Calculated properties

| crystal | space group | theory | result |
|---|---|---|---|
| Ta7V6 | R-3m | r²SCAN | unscreened Drude plasma energy 2.51 eV; lowest bare plasma energy over all polarisations 2.14 eV; lowest plasmon frequency 21.52 eV; αs (opaque sample) 38 %; T_vis of a 10 nm film 13 %; spectral extent of optical hyperbolicity 0.00 eV |
| Rh4ScCa2Sb3 | P-4m2, no. 115 | r²SCAN | unscreened Drude plasma energy 2.71 eV; lowest plasmon frequency 14.36 eV; αs (opaque sample) 49 %; T_vis of a 10 nm film 33 %; spectral extent of optical hyperbolicity 0.00 eV; mean imaginary dielectric constant ε₂ due to interband transitions at wavelengths of 800 to 2500 nm 30 |
| Pt2IrRh5 | I4/mmm, no. 139 | r²SCAN | unscreened Drude plasma energy 7.43 eV; lowest bare plasma energy over all polarisations 6.70 eV; −ε1/ε2 at 633 nm 1.1; αs (opaque sample) 17 %; T_vis of a 10 nm film 11 %; spectral extent of optical hyperbolicity 0.00 eV |
| InMg14Sc | P4/mmm, no. 123 | r²SCAN | unscreened Drude plasma energy 5.37 eV; lowest bare plasma energy over all polarisations 5.18 eV; lowest plasmon frequency 11.09 eV; −ε1/ε2 at 633 nm 2.1; αs (opaque sample) 14 %; T_vis of a 10 nm film 23 % |
| GaAg10Mg6 | P-31m, no. 162 | r²SCAN | unscreened Drude plasma energy 6.61 eV; lowest plasmon frequency 8.19 eV; −ε1/ε2 at 633 nm 1.3; αs (opaque sample) 17 %; T_vis of a 10 nm film 28 %; spectral extent of optical hyperbolicity 0.00 eV |
| Pd2Cu5Si | Pbam | r²SCAN | unscreened Drude plasma energy 5.10 eV; lowest bare plasma energy over all polarisations 4.57 eV; lowest plasmon frequency 16.04 eV; −ε1/ε2 at 633 nm 0.75; αs (opaque sample) 30 %; T_vis of a 10 nm film 33 % |
| CoTi5 | Cmcm, no. 63 | r²SCAN | unscreened Drude plasma energy 2.56 eV; lowest bare plasma energy over all polarisations 2.24 eV; lowest plasmon frequency 16.80 eV; −ε1/ε2 at 633 nm 0.07; αs (opaque sample) 40 %; T_vis of a 10 nm film 20 % |
| Ti5PdPt2 | P-4m2 | r²SCAN | unscreened Drude plasma energy 3.19 eV; lowest bare plasma energy over all polarisations 2.47 eV; lowest plasmon frequency 12.26 eV; −ε1/ε2 at 633 nm 0.21; αs (opaque sample) 39 %; T_vis of a 10 nm film 25 % |
| Zr3Al | Pm-3n | r²SCAN | unscreened Drude plasma energy 3.52 eV; lowest plasmon frequency 15.77 eV; −ε1/ε2 at 633 nm 0.33; αs (opaque sample) 34 %; T_vis of a 10 nm film 21 %; mean imaginary dielectric constant ε₂ due to interband transitions at wavelengths of 800 to 2500 nm 54 |
| ZnAg3Ca2 | Cm, no. 8 | r²SCAN | unscreened Drude plasma energy 5.19 eV; lowest bare plasma energy over all polarisations 4.47 eV; lowest plasmon frequency 8.92 eV; −ε1/ε2 at 633 nm 1.0; αs (opaque sample) 26 %; T_vis of a 10 nm film 35 % |
| TlAu5K3 | Imma, no. 74 | r²SCAN | unscreened Drude plasma energy 2.56 eV; lowest bare plasma energy over all polarisations 2.05 eV; −ε1/ε2 at 633 nm 0.17; αs (opaque sample) 46 %; T_vis of a 10 nm film 32 %; spectral extent of optical hyperbolicity 0.00 eV |
| Hf5Sc3N8 | R-3m, no. 166 | r²SCAN | unscreened Drude plasma energy 6.93 eV; lowest bare plasma energy over all polarisations 6.83 eV; lowest plasmon frequency 2.77 eV; transparency bandwidth above the plasmon resonance 0.27 eV; −ε1/ε2 at 633 nm 9.1; αs (opaque sample) 17 % |
| Ba2CuAs3 | Fmmm | r2SCAN+rVV10 | unscreened Drude plasma energy 2.35 eV; lowest bare plasma energy over all polarisations 1.29 eV; lowest plasmon frequency 12.24 eV; αs (opaque sample) 59 %; T_vis of a 10 nm film 35 %; spectral extent of optical hyperbolicity 0.00 eV |
| AgPd7As2 | I4/mmm, no. 139 | r²SCAN | unscreened Drude plasma energy 4.36 eV; lowest bare plasma energy over all polarisations 4.03 eV; −ε1/ε2 at 633 nm 0.24; αs (opaque sample) 37 %; T_vis of a 10 nm film 30 %; spectral extent of optical hyperbolicity 0.00 eV |
| AuVNb6 | Cmmm, no. 65 | r²SCAN | unscreened Drude plasma energy 4.17 eV; lowest bare plasma energy over all polarisations 3.48 eV; lowest plasmon frequency 13.11 eV; −ε1/ε2 at 633 nm 0.41; αs (opaque sample) 31 %; T_vis of a 10 nm film 18 % |
| SnRhDy | P-62m, no. 189 | r²SCAN | unscreened Drude plasma energy 3.39 eV; lowest bare plasma energy over all polarisations 2.77 eV; lowest plasmon frequency 14.81 eV; αs (opaque sample) 50 %; T_vis of a 10 nm film 24 %; spectral extent of optical hyperbolicity 0.00 eV |